Formula	Space group	Case	Theory	Remark	Substitution energy E_sub [eV]
RuV15	Pm-3m	Fe_V defect (site 4 of 4), 1 of 30 replaced	GGA-PBEsol	-	-0.6
ordered NbSnS3.5Se0.5	P3m1	Bi_Nb defect (next to 3 S and 3 Se), 1 of 6 replaced	PET-MAD-S 1.6 (machine-learned potential)	doubtful: it includes the strain energy of another functional's geometry	2.8
double perovskite strontium aluminum niobate	-	Na_Al defect, 1 of 4 replaced	GGA-PBEsol	-	9.0
1T-titanium(IV) selenide	P-3m1	Sn_Se defect, 1 of 18 replaced	MS-PBEl	doubtful: it includes the strain energy of another functional's geometry	2.2
delafossite CuO2Y	R-3m	P_O defect, 1 of 26 replaced	MACE-MPA-0 (machine-learned potential)	-	6.0
β-indium(II) selenide	-	Ir_In defect, 1 of 16 replaced	PET-OMat-S (machine-learned potential)	doubtful: it includes the strain energy of another functional's geometry	2.7
Ca5Ir3O12	P-62m	Se_O defect (4-fold site), 1 of 24 replaced	DFT-LDA	doubtful: it includes the strain energy of another functional's geometry	3.7
LaCoIn5	P4/mmm	Sr substituting for La, 1 in 4	r²SCAN+rVV10	doubtful	0.9
Mn2Co21B6	Fm-3m	Zn substituting for Co (3-fold site), 1 in 21	r2SCAN meta-GGA	-	0.4
ordered Cs1.5K0.5S	P-4m2	Sr_Cs defect (site 2 of 3), 1 of 12 replaced	GGA-PBEsol	-	0.3
SnTe4Ti	I-4	Al_Sn defect, 1 of 5 replaced	MS2	doubtful: it includes the strain energy of another functional's geometry	-0.1
hexagonal tungsten monocarbide	-	Ru_W defect, 1 of 18 replaced	OFR2	doubtful: it includes the strain energy of another functional's geometry	1.2
CaLaPt4	F-43m	Au_Pt defect, 1 of 16 replaced	GGA-PBEsol	-	0.5
NbCrN	P4/nmm	B substituting for N, 1 in 8	r2SCAN meta-GGA	-	2.3
Ag2GeS3	Cmc21	Ga substituting for Ge, 1 in 6	WC	doubtful: it includes the strain energy of another functional's geometry	-0.6
P3S4Sc8	C2/m	Se_P defect (site 2 of 2), 1 of 6 replaced	AM05	doubtful: it includes the strain energy of another functional's geometry	-0.2